compound  functional  remark  result
single Cr adatom at an A step (with a square microfacet) of Au(111)  transition-state theory on r2SCAN+rVV10  this method missed its lab check on barriers; the prefactor is assumed, and may be tenfold off  exchange-mediated step-descent rate per path, 25 °C 5.8e+09 s⁻¹; exchange-mediated step-descent rate per path, 100 °C 1.7e+10 s⁻¹; exchange-mediated step-descent rate per path, 250 °C 5.8e+10 s⁻¹
single Ir adatom at an A step (with a square microfacet) of fcc Co(111)  transition-state theory on RPBE  the same calculation in r2SCAN+rVV10 missed its lab check on barriers; the prefactor is assumed, and may be tenfold off; only a scale, as the barrier is under 3 kT  exchange-mediated step-descent rate per path, 25 °C 8e+11 s⁻¹; exchange-mediated step-descent rate per path, 100 °C 9.5e+11 s⁻¹; exchange-mediated step-descent rate per path, 250 °C 1.2e+12 s⁻¹; exchange-mediated step-descent rate per path, 400 °C 1.3e+12 s⁻¹
lone Pd adatom on stepped Ag(111) at the B step (triangular microfacet)  transition-state theory on RPBE with r2SCAN+rVV10's prefactor  the same calculation in r2SCAN+rVV10 missed its lab check on barriers; the prefactor is assumed, and may be tenfold off; only a scale, as the barrier is under 3 kT  exchange-mediated step-descent rate per path, 25 °C 1.8e+11 s⁻¹; exchange-mediated step-descent rate per path, 100 °C 2.9e+11 s⁻¹; exchange-mediated step-descent rate per path, 250 °C 5e+11 s⁻¹; exchange-mediated step-descent rate per path, 400 °C 6.7e+11 s⁻¹
single Zr adatom at an A step (with a square microfacet) of Al(111)  transition-state theory on RPBE with r2SCAN+rVV10's prefactor  the same calculation in r2SCAN+rVV10 missed its lab check on barriers; the adatom is metastable, as it's lower once it enters or rearranges the surface; the prefactor is assumed, and may be tenfold off  exchange-mediated step-descent rate per path, 25 °C 1.3e+10 s⁻¹; exchange-mediated step-descent rate per path, 100 °C 3.6e+10 s⁻¹
single Ta adatom at an A step (with a square microfacet) of Cu(111)  transition-state theory on r2SCAN+rVV10  this method missed its lab check on barriers; the adatom is metastable, as it's lower once it enters or rearranges the surface; functionals disagree on its spin; the prefactor is assumed, and may be tenfold off; only a scale, as the barrier is under 3 kT  exchange-mediated step-descent rate per path, 25 °C 3.8e+11 s⁻¹; exchange-mediated step-descent rate per path, 100 °C 5.1e+11 s⁻¹; exchange-mediated step-descent rate per path, 250 °C 7.1e+11 s⁻¹; exchange-mediated step-descent rate per path, 400 °C 8.5e+11 s⁻¹
single Sb adatom at an A step (with a square microfacet) of Pd(111)  transition-state theory on r2SCAN+rVV10 with PBEsol's prefactor  this method missed its lab check on barriers; the slab's magnetism may be an artefact; the prefactor is assumed, and may be tenfold off  exchange-mediated step-descent rate per path, 25 °C 3.5e+10 s⁻¹; exchange-mediated step-descent rate per path, 100 °C 8e+10 s⁻¹